crystal & space group & theory & result \\
\hline
tavorite-type iron(III) sulfate fluoride & C2/c & r2SCAN+U & one-dimensional rms displacement of Fe atoms at 298 K 0.078 Å; one-dimensional rms displacement of S atoms at 298 K 0.075 Å; one-dimensional rms displacement of O atoms at 298 K 0.106 Å; one-dimensional rms displacement of F atoms at 298 K 0.107 Å \\
PtSnO4 & I41md & r2SCAN & one-dimensional rms displacement of Pt atoms at 298 K 0.046 Å; one-dimensional rms displacement of Sn atoms at 298 K 0.054 Å; one-dimensional rms displacement of O atoms at 298 K 0.080 Å \\
orthorhombic NbO2I & Pnma & r2SCAN+rVV10 & one-dimensional rms displacement of Nb atoms at 298 K 0.069 Å; one-dimensional rms displacement of O atoms at 298 K 0.094 Å; one-dimensional rms displacement of I atoms at 298 K 0.101 Å \\
monoclinic CuPtWO6 & Pc & r2SCAN & one-dimensional rms displacement of Cu atoms at 298 K 0.070 Å; one-dimensional rms displacement of Pt atoms at 298 K 0.053 Å; one-dimensional rms displacement of W atoms at 298 K 0.054 Å; one-dimensional rms displacement of O atoms at 298 K 0.078 Å \\
trigonal BaNbVO6 & P3 & r2SCAN & one-dimensional rms displacement of Ba atoms at 298 K 0.108 Å; one-dimensional rms displacement of Nb atoms at 298 K 0.081 Å; one-dimensional rms displacement of V atoms at 298 K 0.084 Å; one-dimensional rms displacement of O atoms at 298 K 0.106 Å \\
tetragonal MgMn3Te4 & P-4m2 & r2SCAN+rVV10 & one-dimensional rms displacement of Mg atoms at 298 K 0.153 Å; one-dimensional rms displacement of Mn atoms at 298 K 0.150 Å; one-dimensional rms displacement of Te atoms at 298 K 0.141 Å \\
HgCd2Se3 & Cc & r2SCAN+rVV10 & one-dimensional rms displacement of Hg atoms at 298 K 0.198 Å; one-dimensional rms displacement of Cd atoms at 298 K 0.158 Å; one-dimensional rms displacement of Se atoms at 298 K 0.141 Å \\
alpha-silver vanadium trioxide & - & r2SCAN & one-dimensional rms displacement of Ag atoms at 298 K 0.167 Å; one-dimensional rms displacement of V atoms at 298 K 0.132 Å; one-dimensional rms displacement of O atoms at 298 K 0.163 Å \\